Task: estimate the Boltzmann equation in r2SCAN result for cubic Na2O4W (temperature: 300).
Answer: mean lattice thermal conductivity in r2SCAN at 300 K 2.43 W/(m K), lattice thermal conductivity in its worst direction at 300 K by the Boltzmann equation in r2SCAN 2.43 W/(m K), ratio of the best direction's lattice thermal conductivity to the worst's at 300 K by the Boltzmann equation in r2SCAN 1.00, mean width of the phonons, as a share of their frequency, at 300 K by the Boltzmann equation in r2SCAN 3.1 % and share of the lattice thermal conductivity that is tunnelling between modes at 300 K by the Boltzmann equation in r2SCAN 13 %

Q: What does Boltzmann equation in r2SCAN give for Ba2CeO5Rb2 (C2, #5) (temperature: 300)?
A: The mean lattice thermal conductivity in r2SCAN at 300 K is 1.73 W/(m K).